Simulation summary

## Ir₂Pt (#164), (0001) slab, 13.4 Å slab
PBEsol results
work function φ: 5.74 eV